DFT results

formula; space group; method; remark; energy of mixing ΔE_mix (reference states: BaN6 and CaN6, both in space group P21/m) [meV/atom]
BaCaN12; Pm; PBEsol; doubtful: the cell and its end members may not have kept one structure; 18.52